Simulation summary

Formula & Symmetry & Theory & Remark & Formation enthalpy [eV per atom] \\
\hline
Hf$_{3}$TaFe$_{4}$ & P4/mmm, No. 123 & WC & - & -0.31 \\
Sc$_{2}$Ni$_{2}$Ge$_{3}$ & Cmcm, No. 63 & BLYP & doubtful: it includes the strain energy of another functional's geometry & -0.54 \\